compound & functional & remark & thermodynamic threshold energy at 0 K [eV] \\
\hline
the gas-phase ion-pair formation e⁻ + BPhCl2 → BPhCl⁺ + Cl⁻ + e⁻ & B2GP-PLYP-D3(BJ)//ωB97X-D3(BJ) & not checked against measurements & 7.94 \\